{"formula": "HfO2", "sg": "Pca21", "case": "N on O's site next to Zr on Hf's site, charge +3, at a 3-fold site of O, C1 symmetry", "xc": "r²SCAN", "mean distance from N to 2 O neighbours (for the defect's N) [Å]": 1.453, "net spin moment [μB]": 0}